Calculated properties

## Pd$_{3}$CaBa$_{2}$O$_{6}$ (space group Fmmm, no. 69)
HSE06 results
computed electronic band gap: 3.03 eV

## TiBe$_{4}$N$_{4}$ (space group P2/c, no. 13)
HSE06 results
computed electronic band gap: 2.34 eV